First-principles data

AgMg₂InTe₄ in I4̄2m, #121 was studied in r2SCAN+rVV10, where its E_form equals -0.67 eV per atom.